First-principles data

Within transition-state theory on rev-vdW-DF2//r²SCAN+rVV10 (no better than guessing on published processes), the initial uptake of HfCl4 after the inhibitor aniline (100 Pa; a layer with a one-molecule gap in each cell wherever it stays) on clean (100) surface of copper in comparison with amorphous SiO2 bearing 4.1 OH per square nanometer (precursor at 10 Pa) (remark: this method missed its lab check on sticking probabilities; first steps on ideal surfaces, not a film's selectivity; one patch of a glass that a learned potential made; the slab has a lower form; this approach missed its lab check on selectivity; uptake on Cu(100) may be too high) is found to have a log10 of the relative uptake rate on Cu(100) versus SiO2 at 150 °C of 0.1.